Calculated properties

- TaNbW2S8 in Pmm2: PBE+D3(BJ) cell length a 3.231 angstrom, lattice parameter b 11.96 angstrom, lattice constant c 5.608 angstrom
- trigonal sulphur in P3121, substitutional Se impurity, 1 in 27: DFT (PBE) cell length a 5.116 angstrom, lattice constant c 4.428 angstrom, mean distance between the dopant and its 2 nearest neighbours 2.231 angstrom, volume change per atom 0.134 %
- trigonal La2Y2Lu2O9 in P3m1: DFT (PBE) cell length a 3.743 angstrom, lattice constant c 17.88 angstrom
- cubic ScTaRu2 in Fm-3m: DFT (PBEsol) cell length a 6.288 angstrom, mass per unit volume 11.44 g/cm³, mean nearest-neighbour distance 2.723 angstrom, separation of the closest pair of atoms 2.723 angstrom
- rhombohedral ordered ZnSn0.5Si0.5O3 in R3, Ag dopant on a Zn site (3-fold site), 1 in 8: r2SCAN meta-GGA cell length a 5.087 angstrom, lattice constant c 13.87 angstrom, mean distance between the dopant and its 3 nearest neighbours 2.152 angstrom, volume change per atom 2.262 %
- tetragonal cadmium indate in I41/amd: DFT (PBE) cell length a 6.599 angstrom, lattice constant c 9.330 angstrom
- orthorhombic VPtNi in Imm2: DFT (PBE) cell length a 2.687 angstrom, lattice parameter b 3.660 angstrom, lattice constant c 8.020 angstrom, mass per unit volume 12.83 g/cm³, mean nearest-neighbour distance 2.607 angstrom, separation of the closest pair of atoms 2.596 angstrom
- rhombohedral SnPbSTe in R3m: DFT (PBE) cell length a 4.388 angstrom, lattice constant c 21.64 angstrom, mass per unit volume 6.704 g/cm³, mean nearest-neighbour distance 3.016 angstrom, separation of the closest pair of atoms 2.947 angstrom
- cubic perovskite cesium cadmium fluoride, O dopant on a F site, 16.7% O: DFT (PBEsol) cell length a 4.462 angstrom, mean distance between the dopant and its 2 nearest neighbours 2.187 angstrom, volume change per atom -0.336 %
- rutile VO2 in P42/mnm: DFT (PBEsol) cell length a 4.539 angstrom, lattice constant c 2.807 angstrom, mass per unit volume 4.762 g/cm³, mean nearest-neighbour distance 1.907 angstrom, separation of the closest pair of atoms 1.907 angstrom; vs experiment: a = 4.54 Å (rutile, X-ray diffraction), density = 4.65 g/cm³ (C4 (rutile type))
- cubic metallic rhodium in Fm-3m, substitutional Fe impurity, 12.5% Fe: r2SCAN meta-GGA cell length a 3.796 angstrom, mean distance between the dopant and its 12 nearest neighbours 2.684 angstrom, volume change per atom -0.645 %
- monoclinic PtPd3Ge2Si2 in Pm, Pb dopant on a Ge site (site 1 of 2), 25% Pb: DFT-LDA cell length a 5.691 angstrom, lattice parameter b 3.576 angstrom, lattice constant c 6.165 angstrom, mean distance between the dopant and its 8 nearest neighbours 2.774 angstrom, volume change per atom 4.276 %